First-principles data

Crystal; Symmetry; Case; Theory; Density of states N(E) averaged over approximately E_F ± 0.4 eV [states/eV per atom]; Spin polarization ratio near the Fermi energy [%]; Highest spin magnetic moment among all atomic sites [μ_B]; Strain energy E_s [meV/atom]; Uniaxial tensile stress (negative in compression) [GPa]
CuAl2O4; Fd-3m; +1% uniaxial strain along [001], other dimensions held; DFT-r2SCAN; 0.408; -96.72; 0.666; -0.083; 1.249